First-principles data

| formula | system | functional | remark | result |
|---|---|---|---|---|
| R3m InGaZnO4 with 11.1% of the Zn atoms replaced by Hf (1.4×10²¹ cm⁻³) | host crystal with unmixed Ga and Zn layers at its undoped r2SCAN lattice constants, regularly spaced neutral dopants, without spin-orbit effects | HSE06 on r²SCAN geometries | not checked against measurements | Fermi energy referenced to the CBM (RBA, dopant-free host, same electron density) 1.896 eV; DOS at the Fermi level in the rigid-band approximation (undoped host, same electron density) 3e+21 per eV per cm³ |
| Zr-doped In2O3 (Ia-3, 9.5×10²⁰ cm⁻³, 3.12% of In sites substituted) | charge-neutral periodic doping, site bonded to 6 oxygen atoms, cell fixed to the undoped r2SCAN lattice, dopant site symmetry 2, no spin-orbit interaction | r²SCAN | not checked against measurements; another form is close in energy, and other methods may prefer it | εF − εc for the undoped host with a jellium background at matched electron concentration 1.212 eV |
| InP (F-43m) with Te on 3.7% of the P sites (7.3×10²⁰ cm⁻³) | periodic array of neutral dopants, at the undoped r2SCAN+rVV10 lattice, no spin-orbit coupling | TASK on r²SCAN geometries | not checked against measurements; the sampled k-points may miss some valleys | Fermi level position above the CBM 0.740 eV |
| heavily germanium-doped In2O3 (Ia-3) with 6.25% indium-site substitution (1.9×10²¹ cm⁻³) | charge-neutral periodic doping, site bonded to 6 oxygen atoms, cell fixed to the undoped r2SCAN lattice, dopant site symmetry -3, no spin-orbit interaction | LAK on r²SCAN geometries | not checked against measurements; another form is close in energy, and other methods may prefer it | εF − εc for the undoped host with a jellium background at matched electron concentration 1.660 eV |
| InGaZnO4 (R3m) with F on 2.78% of the O sites (1.4×10²¹ cm⁻³) | crystal with Ga and Zn in separate layers, periodic array of neutral dopants, site beside 1 Ga and 3 Zn, at the undoped r2SCAN lattice, site symmetry m, no spin-orbit coupling | r²SCAN | not checked against measurements; another form is close in energy, and other methods may prefer it | Fermi level position above the CBM 1.331 eV |
| 4H-SiC (P63mc) with Sb on 0.781% of the Si sites (3.8×10²⁰ cm⁻³) | periodic array of neutral dopants, site beside 4 C (hexagonal), at the undoped r2SCAN lattice, site symmetry 3m, no spin-orbit coupling | TASK on r²SCAN geometries | not checked against measurements; another form is close in energy, and other methods may prefer it | εF − εc for the undoped host with a jellium background at matched electron concentration 0.246 eV |
| 3C-SiC:P (F-43m, [P] = 3.0×10²¹ cm⁻³, 6.25% of Si sites) | neutral dopants in a periodic supercell, undoped r2SCAN lattice parameters, without SOC | TASK on r²SCAN geometries | not checked against measurements | Fermi energy referenced to the CBM (RBA, dopant-free host, same electron density) 1.031 eV; DOS at the Fermi level in the rigid-band approximation (undoped host, same electron density) 5.2e+21 per eV per cm³ |
| R3m phase of InGaZnO4 with aluminum impurities occupying 4% of the zinc lattice sites (4.9×10²⁰ per cm³) | host crystal with unmixed Ga and Zn layers at its undoped r2SCAN lattice constants, regularly spaced neutral dopants, without spin-orbit effects | LAK on r²SCAN geometries | not checked against measurements | Fermi energy referenced to the CBM (RBA, dopant-free host, same electron density) 0.762 eV; DOS at the Fermi level in the rigid-band approximation (undoped host, same electron density) 1.2e+21 per eV per cm³ |